1. amorphous oxide of In and Ga in the atomic ratio 1:5, O vacancy holding two H (charge +1; as H2; the missing O was bonded to 1 In and 2 Ga; nearest metals Ga at 1.9 Å, Ga at 2.2 Å, In at 2.4 Å, Ga at 3.3 Å and Ga at 3.6 Å): hybrid DFT (HSE06) (remark: not checked against measurements; a learned potential made the glass) relative energy referenced to the average of the two adjacent charge states (if positive, not stable at any Fermi level) 1.89 eV
2. Si (Fd-3m), Pb_Si at the (111) CTB, defect charge of 0: PBEsol on rescaled r²SCAN geometries (VASP) (remark: not checked against measurements) segregation energy at the site closest to the fault plane (negative = bound) -0.070 eV
3. ZrO2 (P42/nmc), S on O's site: hybrid DFT (HSE06) (remark: a further charge may be stable) highest stable charge q 6 e, q_min (lowest stable charge state) 0.00 e
4. low-density a-InGaZnO4 (4.75 g/cm³) with interstitial O, site whose relaxed geometry at charge 0 is a peroxide anion, neighbors In at 2.17 and 2.25 Å for one O, Zn at 2.09 Å and In at 2.16 Å for its partner, E_F at the bottom of the conduction band, ½O2 as reference: HSE06 (relaxed in HSE06) (remark: a learned potential made the glass; not checked against measurements, and a related check on crystals missed; one site in one model; includes a lasting rearrangement of the glass) E_form, charge state -1 -0.10 eV, E_form, charge state -2 -1.58 eV
5. wurtzite AlN with Mg on 8.33% of the cation sites and Ti on 8.33% of the cation sites, (0001) film at -1% biaxial strain, one quasi-random Al40Mg4Ti4N48 cell: r²SCAN+rVV10 mean Z* of N normal to the c axis -2.58 e, mean c-axis Born effective charge of N -2.77 e
6. β-Si3N4(0001) with 6.0 NH2 and 6.0 NH per nm², band of the antisymmetric N-H stretch of weakly hydrogen-bonded NH2 bonded to Si (3 modes per cell) at the reacting site after the step N-H* + SiMe3(NMe2) → N-SiMe2(NMe2)* + CH4, 1.5 nm² cell: r²SCAN+rVV10 (remark: the product may have lower forms) mean length of the bonds involved in the stretch 1.011 Å, longitudinal Cartesian force constant between the bonded atoms 42.0 eV/Å², H-bond length d(H···N) 2.24 Å
7. Si (Fd-3m) with Sb on 3.12% of the Si sites (1.5×10²¹ cm⁻³), periodic array of neutral dopants, at the undoped r2SCAN lattice, no spin-orbit coupling: LAK on r²SCAN geometries (remark: not checked against measurements) n/N_D 1
8. outward H diffusion at stepped Ir(211), hydrogen at 1.4 atoms per nm², moving from its lowest energy minimum at depths of 2.15 to 4.3 Å to its lowest at depths up to 2.15 Å: RPBE on rescaled rev-vdW-DF2 geometries overall energy barrier without zero-point correction 0.34 eV
9. reaction H2O* + O* → 2 OH* on Si-terminated C49-TiSi2(021) (axes a < c < b): RPBE//rev-vdW-DF2 (remark: not checked against measurements) ΔE of reaction with adsorbates at infinite separation -0.91 eV
10. the gas-phase dissociation O2CH → CO2 + H, parent molecule: the neutral radical of the formato ligand: ωB97M-V//ωB97X-D3(BJ) (remark: not checked against measurements) BDE at 0 K -0.55 eV
11. amorphous SiO2 with 4.1 OH per 100 Å² of surface, HfCl4 adsorbed on a full inhibitor layer of 1,3-diisopropylimidazol-2-ylidene (bound by IiPr + H* → C9H17N2*; 0.7 per nm²), A = 1.45 nm², P = 10 Pa: transition-state theory on rev-vdW-DF2//r²SCAN+rVV10 (remark: not checked against measurements; one patch of a glass that a learned potential made; the slab has a lower form; with estimated vibrations) log₁₀ of the equilibrium fractional surface coverage of the undissociated molecule at 250 °C, reactions excluded 0.0
12. HfO2(-111) (monoclinic, hydroxylated, 2.3 terminal OH nm⁻² + 2.3 bridging OH nm⁻²), F atom (bonded to C; one of 3 alike) of intact adsorbed CF4, adsorbate coverage of 0.76 per nm²: PBEsol ΔSCF on r²SCAN+rVV10 geometries (remark: its lab check passed, but had no case like this) BE(F 1s) relative to E_vac of the surface prior to adsorption (single-line experimental calibration) 694.52 eV
13. otherwise clean Si(001)-2×1 with one P atom in the nearest like top site not bonded to the site, reaction PH2* → PH* + H* (decomposition of an adsorbed fragment; the group's H moves to a surface Si atom that is two bonds from its site, and its P atom bonds to a surface Si atom that is bonded to its site) at the two atoms of one dimer (Si-PH2 and Si-H), lateral cell area of 2.36 nm²: transition-state theory on HSE06-D3(BJ)//r²SCAN+rVV10 (remark: r2SCAN+rVV10 missed its lab check on barriers; a bare dimer is flat rather than buckled in some state; a structure isn't fully relaxed; its electronic state is in doubt) log10 of the rate constant in s⁻¹ at 400 °C 5.4, log10 of the rate constant in s⁻¹ at 600 °C 7.0, log10 of the rate constant in s⁻¹ at 800 °C 8.0, log10 of the rate constant in s⁻¹ at 1000 °C 8.7
14. freestanding (0001)-oriented film of wurtzite AlN (P63mc, 2 cation layers thick), 2×2 cell, with 1 × (N³⁻ added on the positive face and N³⁻ taken off on the negative face) per 33 Å² cell, faces named by its polarization as cut: r²SCAN+rVV10 (remark: not checked against measurements; the film left that phase as it relaxed, and what it became depends on the search; the phase may yet survive in DFT) effective co-ordination number of cation layer 1, counting inwards from the face with positive bound polarisation charge 3.7, effective co-ordination number of cation layer 2, counting inwards from the face with positive bound polarisation charge 3.2
15. Al(CH3)Cl* -> Al(CH3)* + Cl* on γ-TiAl(110) with Al termination: harmonic transition-state theory on r²SCAN+rVV10//rev-vdW-DF2 (remark: the same calculation in rev-vdW-DF2 missed its lab check on barriers; the slab's lower magnetic state isn't used) log10 of the rate constant of the forward reaction in s⁻¹ at 200 °C 10.7, log10 of the rate constant of the forward reaction in s⁻¹ at 300 °C 11.0, log10 of the rate constant of the forward reaction in s⁻¹ at 400 °C 11.3, base-10 logarithm of the per-site reverse rate constant in s⁻¹ at 300 °C and unit coverages 11.9
16. amorphous GeO2, reaction Ge-O + H2 → Ge-H + H-O of one molecule with one Ge-O bond, at one 1.74 Å bond picked as typical, with the attacked Ge bonded to 4 O, and the leaving O to 2 Ge at an angle of 126° to the bond, in the product: r²SCAN+rVV10 (remark: a learned potential made the glass; reducing the cations instead may be far more favourable) net atomic charge on the attacked Ge (Bader) 2.23 e, leaving O Bader charge -1.26 e, q_Bader(attacking H of the molecule) -0.31 e, partial charge (Bader) on the transferred H 0.66 e
17. gas-phase reaction BHEt2 → BEt2 + H: ωB97M(2)//PBE0-D3(BJ) (remark: not checked against measurements) BDE_298 434.0 kJ/mol
18. amorphous In2O3, O atom (bonded to 4 In; 3.01 Å from the defect) at interstitial H (charge +1; as a hydroxyl; nearest metals In at 2.6 Å, In at 2.6 Å, In at 2.7 Å, In at 3.1 Å and In at 3.3 Å): HSE06 on r²SCAN geometries (remark: such values missed their lab check; a learned potential made the glass) ¹⁷O NMR quadrupolar coupling parameter C_Q -3.34 MHz
19. gas-phase dissociation ScMe2(OH)⁺ → ScMe2⁺ + OH: ωB97M-V//ωB97X-D3(BJ) (remark: not checked against measurements) D(0 K) 3.37 eV
20. reaction Mo(N(CH3)2)* + O* → Mo(CH3NCH2)* + OH* on Mo(110): harmonic transition-state theory on rev-vdW-DF2 (remark: this method missed its lab check on barriers) log10 of the forward rate constant in site⁻¹ s⁻¹ at 200 °C and unit coverages -1.7, log10 of the forward rate constant in site⁻¹ s⁻¹ at 300 °C and unit coverages 0.7, log10 of the forward rate constant in site⁻¹ s⁻¹ at 400 °C and unit coverages 2.5, base-10 logarithm of the per-site reverse rate constant in s⁻¹ at 300 °C and unit coverages 3.8
21. bare Rh(111), 0.75 nm² cell: r²SCAN+rVV10 (remark: r2SCAN+rVV10's magnetism here may be an artefact) φ 5.24 eV
22. isolated neutral P–Ti atom pair, state: lowest found, energy reference: free atoms: scalar-relativistic CCSD(T) (remark: not checked against measurements) E_int at R = 0.15 Å 11369.8 eV, E_int at R = 0.2 Å 6512.5 eV, E_int at R = 0.25 Å 4148.3 eV, E_int at R = 0.3 Å 2823.9 eV, E_int at R = 0.35 Å 1926.9 eV, E_int at R = 0.4 Å 1353.7 eV
23. CH3CH2CH2CH* → CH3CH2CH2C* + H* on the Ni/Si-terminated NiSi(010) surface (lattice parameters b < a < c): harmonic transition-state theory on r²SCAN+rVV10//rev-vdW-DF2 (remark: the same calculation in rev-vdW-DF2 missed its lab check on barriers) log10 of the rate constant of the forward reaction in s⁻¹ at 200 °C 4.6, log10 of the rate constant of the forward reaction in s⁻¹ at 300 °C 6.1, log10 of the rate constant of the forward reaction in s⁻¹ at 400 °C 7.2, base-10 logarithm of the per-site reverse rate constant in s⁻¹ at 300 °C and unit coverages 6.5
24. CoSi2, (110) surface, fluorite structure, unreconstructed, terrace ending in a whole Si-Co-Si layer, vicinal to (111), second lowest-energy edge termination in PBEsol at midway chemical potentials, whose least coordinated atom is Si with 3 neighbours, with 1 more Si atom per period than the crystal and its terraces would have: r²SCAN+rVV10 on rescaled PBEsol geometries (remark: not checked against measurements) electron work function 5.09 eV
25. Ba-I, structure optimized with r2SCAN: r²SCAN+SOC (remark: the structure isn't fully relaxed) ρ₀λ product (constant mean free path approximation) 25.8 ×10⁻¹⁶ Ω m²
26. zinc blende Al0.83Sc0.17N with In on 4.17% of the cation sites, stress-free, one quasi-random Al38Sc8In2N48 cell: DFT (r2SCAN) (remark: not checked against measurements) total energy relative to the wurtzite structure 69.1 meV per formula unit
27. Al on Si's site in a stack of amorphous SiO2 between Mo(110) electrodes with 1.8 more O per nm², 6.6 Å from the electrode's outer plane at interface 1, in the amorphous SiO2, at a site bonded to 4 O, 8.9×10¹³ per cm²: LAK (remark: one site in one model; includes a wider rearrangement of the stack; a lone defect's would differ; not checked against measurements) formation energy at the electrode's Fermi level (against fcc Al and Si) -0.82 eV
28. diffusion of In along the fcc Cu Σ5 (310)[001] symmetric tilt GB: DFT (r2SCAN) (remark: this method missed its lab check) diffusion activation energy along [001], including any defect formation 1.60 eV, diffusion activation energy along [1-30], including any defect formation 1.71 eV, change in diffusion activation energy from bulk to boundary (direction of lowest activation energy) -0.09 eV, ΔQ + E_seg for the direction of lowest activation energy, with ΔQ = Q_gb − Q_bulk -1.15 eV
29. amorphous In-Ga-Zn oxide (In:Ga:Zn = 5:1:3), O atom (bonded to 2 In and 2 Zn; 3.30 Å from the defect) at an O vacancy (charge +2; the missing O was bonded to 2 In and 1 Zn; nearest metals Zn at 2.2 Å, In at 2.3 Å, In at 2.7 Å, Zn at 3.2 Å and In at 3.3 Å): LAK on r²SCAN geometries (remark: such values missed their lab check; a learned potential made the glass) ¹⁷O NMR quadrupolar coupling parameter C_Q 4.96 MHz
30. aqueous-phase Si–Br cleavage through HF attack on a Si(SiH3)3–Br cluster representing silicon after halogen etching, 1 further explicit water, etchant at 1 mol/L, associative path: B3LYP-D4/C-PCM (remark: this method missed its lab check; rough, as its top isn't a saddle) ΔG(lower → upper point) at T = 25 °C using the barrier-determining pair from ωB97M-V 92.9 kJ/mol
31. gaseous AlCl(OMe), name: chloro(methoxo)aluminium: ωB97X-D3(BJ) Al–Cl interatomic distance 2.115 Å, Al–O interatomic distance 1.682 Å, angle Cl-Al-O 118 deg
32. the reaction AlH(CH3)2Cl* → AlH(CH3)Cl* + CH3* on Al-terminated Al3Ta(110): rev-vdW-DF2 Al-C bond length in the transition state (breaking bond) 2.51 Å, ν_imag of the transition state (magnitude, slab frozen) 51 1/cm, net Bader charge on the adsorbate in the activated complex -1.37 e, E_ZPE(TS) − E_ZPE(IS) -0.02 eV